Simulation summary

r2SCAN+rVV10 gives trigonal RbHgRhCl6 [P312, no. 149] a ⟨q_Bader⟩(Rb) of 0.89 e, a ⟨q_Bader⟩(Hg) of 0.93 e, a ⟨q_Bader⟩(Rh) of 1.05 e and a ⟨q_Bader⟩(Cl) of -0.48 e.